Q: What does GGA-PBEsol give for β-lithium aluminide?
A: The EPC constant λ is 0.284 and the electron mean free path at room temperature is 12.17 nm.

Q: What does r²SCAN give for ZrW2 (Fd-3m)?
A: The EPC constant λ is 0.207 and the electron mean free path at room temperature is 15.87 nm.

As measured, Pt (Fm-3m) has an electron–phonon coupling constant of 0.6 (empirical, from tunnelling, Tc and specific heat).
Q: What does r²SCAN give for Pt (Fm-3m)?
A: The EPC constant λ is 0.702 and the electron mean free path at room temperature is 5.140 nm.

Task: estimate the GGA-PBEsol result for rock-salt hafnium(III) nitride (Fm3̄m) (at 10 gigapascals).
Answer: EPC constant λ 0.673 and electron mean free path at room temperature 6.812 nm

Task: estimate the GGA-PBEsol result for fluorite-type PtGa₂ (-3% biaxial strain in (110), no Poisson relaxation).
Answer: EPC constant λ 0.732 and electron mean free path at room temperature 7.406 nm

Task: estimate the r²SCAN result for ScSe (Fm-3m) (on the lattice of ScS).
Answer: EPC constant λ 0.644 and electron mean free path at room temperature 4.003 nm

In experiments on unstrained Au (Fm-3m), the electron–phonon coupling constant is 0.13 (femtosecond pump-probe reflectivity).
Task: estimate the GGA-PBEsol result for Au (Fm-3m) (+1.5% biaxial strain in the (110) plane).
Answer: EPC constant λ 0.176 and electron mean free path at room temperature 33.99 nm

Task: estimate the GGA-PBEsol result for B19 WIr (Pmma) ((001) plane strained biaxially by -0.75%).
Answer: EPC constant λ 0.426 and electron mean free path at room temperature 8.617 nm

Q: What does GGA-PBEsol give for ZrMo (Pm3̄m) (remark: doubtful)?
A: The EPC constant λ is 2.328 and the electron mean free path at room temperature is 1.554 nm.

Task: estimate the GGA-PBEsol result for Ti₂TaAl₅ (P4/mmm) (remark: doubtful).
Answer: EPC constant λ 0.259

When Ir (Fm-3m) is measured, the electron–phonon coupling constant is 0.33 (by McMillan's formula, from Tc and Debye temperature, assuming mu* = 0.13).
Q: What does r²SCAN give for fcc iridium (Fm3̄m)?
A: The EPC constant λ is 0.429 and the electron mean free path at room temperature is 8.520 nm.

Q: What does r²SCAN give for fcc calcium metal (Fm3̄m) (remark: doubtful)?
A: The EPC constant λ is 0.125.